* rhombohedral germanium telluride (space group No. 160), polar rhombohedral structure, in compression along [0001], other stresses relaxed: RPBE (remark: past the first instability in r2SCAN) true compressive stress (at 20% compressive strain) 5.54 GPa, true compressive stress (at 22% compressive strain) 5.63 GPa, true compressive stress (at 24% compressive strain) 5.76 GPa, true compressive stress (at 26% compressive strain) 6.01 GPa, true compressive stress (at 28% compressive strain) 6.24 GPa, true compressive stress (at 30% compressive strain) 6.47 GPa